formula	system	theory	remark	result
bare amorphous Al2O3 substrate	C atom (in C4H12NSi; bonded to 3 H and Si; one of 2 alike) of reacted SiMe3(NMe2) (split into C4H12NSi (on Al and O) and CH3 (on Al)), adsorption density 0.90 nm⁻²	PBEsol ΔSCF on r2SCAN+rVV10 geometries	its lab check passed, but had no case like this; one small patch, and a learned potential made the glass; other products may be lower	C 1s BE (vs. E_vac of the adsorbate-free surface, one-point calibration to experiment) 290.24 eV
bare Al(111)	C atom (in C5H5; bonded to H and 2 C; one of 4 alike) of the adsorbed product of the step RuCp2 → Ru(C5H5)* + C5H5*, coverage 0.91 per nm²	PBEsol ΔSCF on r2SCAN+rVV10 geometries	its lab check passed, but had no case like this; the product may have lower forms	C 1s core-level binding energy (CLBE, Fermi-level reference, aligned to one measured peak) 284.25 eV
(0001)-oriented wurtzite-phase ZnO, surface-hydroxylated to 5.6 bridging OH groups/nm²	C atom (in CHO; bonded to H and O, and to O of the surface) of reacted HCOOH (split into OH (on Zn) and CHO (on O and Zn)), adsorption density 0.92 nm⁻²	r2SCAN ΔSCF on r2SCAN+rVV10 geometries	the slab has an unscreened polarization field; the slab's own field lowers the top's lines by roughly 0.2 eV against the substrate's; other products may be lower; less sure, as electrons probably drifted into a level that the hole pulls down	C 1s BE (vs. E_vac of the adsorbate-free surface, one-point calibration to experiment) 291.84 eV
amorphous Si3N4 with 4.3 NH2 and 4.3 NH per nm²	C atom (in a molecule with no bond to the surface; bonded to 3 H and O) of intact adsorbed MeOH, coverage 0.86 per nm²	HSE06 ΔSCF on r2SCAN+rVV10 geometries	its lab check passed, but had no case like this; one small patch, and a learned potential made the glass; the surface is metastable, as it has a lower form	C 1s BE (vs. E_vac of the adsorbate-free surface, one-point calibration to experiment) 290.64 eV
bare monoclinic HfO2(-111)	C atom (bonded to 3 H and Al, and to Hf of the surface) of intact adsorbed AlMe3, coverage 0.76 per nm²	HSE06 ΔSCF on r2SCAN+rVV10 geometries	its lab check passed, but had no case like this	C 1s BE (vs. E_vac of the adsorbate-free surface, one-point calibration to experiment) 288.66 eV
clean (111) surface of Cu2O	C atom (in C13H17HfO; bonded to 3 H and O) of reacted Hf(MeCp)2Me(OMe) (split into C13H17HfO (on O) and CH3 (on Cu)), adsorption density 0.81 nm⁻²	HSE06 ΔSCF on r2SCAN+rVV10 geometries	its lab check passed, but had no case like this; another termination may be more stable; the surface is metastable, as it has a lower form; includes a rearrangement of the slab; other products may be lower	C 1s BE (vs. E_vac of the adsorbate-free surface, one-point calibration to experiment) 291.45 eV
adsorbate-free Ni(111)	C atom (in CO; bonded to O, and to 3 Ni of the surface) of the adsorbed product of the step CoCp(CO)2 → Co(C5H5)(CO)* + CO*, adsorption density 1.20 nm⁻²	r2SCAN ΔSCF on r2SCAN+rVV10 geometries	its lab check passed, but had no case like this; the product may have lower forms	C 1s core-level binding energy (CLBE, Fermi-level reference, aligned to one measured peak) 285.27 eV
non-crystalline SiO2 carrying 4.1 fluorine atoms per nm² of surface	C atom (bonded to 2 H, C and P) of intact adsorbed BuPO3H2, adsorption density 0.69 nm⁻²	PBEsol ΔSCF on r2SCAN+rVV10 geometries	its lab check passed, but had no case like this; one small patch, and a learned potential made the glass; the surface is metastable, as it has a lower form	C 1s BE (vs. E_vac of the adsorbate-free surface, one-point calibration to experiment) 291.74 eV
HfO2/SiO2 on Si0.75Ge0.25(001) pseudomorphically strained to Si	added C atom (bonded to 3 H at 1.09 Å and 1 Si at 1.86 Å; 1.3 Å into the amorphous SiO2 from the Si0.75Ge0.25/SiO2 interface at the channel's lower face) at a Si dangling bond (backed by two Ge and one O) with added CH3 (charge 0; 1.1 Å into the amorphous SiO2 from the Si0.75Ge0.25/SiO2 interface at the channel's lower face) in a stack	r2SCAN ΔSCF on HSE06 geometries	atoms' shifts narrowly missed their lab check; one small model of the interface; the alloy is an ordered stand-in	C 1s core-level energy below the Si0.75Ge0.25 valence band maximum, with one-point calibration to experiment 283.96 eV
hydroxylated monoclinic ZrO2(-111) surface (4.5 bridging OH/nm²)	C atom (bonded to H, 2 C and Hf; one of 2 alike) of intact adsorbed HfCp(NMe2)3, adsorption density 0.75 nm⁻²	HSE06 ΔSCF on r2SCAN+rVV10 geometries	its lab check passed, but had no case like this; partly dissociated, with a bond stretched by over 18%; at best metastable, as a reacted form is lower; a bond of the surface opens	C 1s BE (vs. E_vac of the adsorbate-free surface, one-point calibration to experiment) 288.35 eV
clean anatase TiO2(101)	C atom (bonded to 3 H and C; one of 3 alike) of intact adsorbed AlEt3, adsorption density 0.86 nm⁻²	HSE06 ΔSCF on r2SCAN+rVV10 geometries	its lab check passed, but had no case like this; at best metastable, as a reacted form is lower	C 1s BE (vs. E_vac of the adsorbate-free surface, one-point calibration to experiment) 289.51 eV
adsorbate-free In2O3(111) in the bixbyite structure	C atom (bonded to 3 H and C; C-C 1.51 Å) of intact adsorbed iPrOH, adsorption density 0.56 nm⁻²	PBEsol ΔSCF on r2SCAN+rVV10 geometries	-	C 1s BE (vs. E_vac of the adsorbate-free surface, one-point calibration to experiment) 290.35 eV
bare TiN(100)	C atom (in C6H14N; bonded to H, N and 2 C; one of 2 alike) of the adsorbed product of the step SiH3(NiPr2) → SiH3* + NiPr2*, coverage 0.86 per nm²	RPBE ΔSCF on r2SCAN+rVV10 geometries	its lab check passed, but had no case like this; the product may have lower forms; the hole is probably overscreened in this small cell	C 1s core-level binding energy (CLBE, Fermi-level reference, aligned to one measured peak) 286.30 eV
Mo(110) slab with a p(2×1) array of O adatoms in threefold-coordinated hollows (½ monolayer)	C atom (in C3H7O; bonded to H, O and 2 C) of reacted Ti(OiPr)4 (split into C9H21O3Ti (on Mo and O) and C3H7O (on Mo)), adsorption density 0.55 nm⁻²	PBEsol ΔSCF on r2SCAN+rVV10 geometries	its lab check passed, but had no case like this; other products may be lower	C 1s core-level binding energy (CLBE, Fermi-level reference, aligned to one measured peak) 286.19 eV
bare (010) face of beta-Ga2O3	C atom (in C4F5; bonded to 2 F and C, and to Ga of the surface) of reacted hexafluorobutadiene (split into F (on Ga) and C4F5 (on Ga and O)), adsorption density 0.73 nm⁻²	PBEsol ΔSCF on r2SCAN+rVV10 geometries	its lab check passed, but had no case like this; the surface is metastable, as it has a lower form; other products may be lower	C 1s BE (vs. E_vac of the adsorbate-free surface, one-point calibration to experiment) 293.91 eV
adsorbate-free Ru(0001)	C atom (bonded to 3 H and C) of intact adsorbed Si(nPr)(OMe)3, adsorption density 0.63 nm⁻²	r2SCAN ΔSCF on r2SCAN+rVV10 geometries	its lab check passed, but had no case like this	C 1s core-level binding energy (CLBE, Fermi-level reference, aligned to one measured peak) 284.51 eV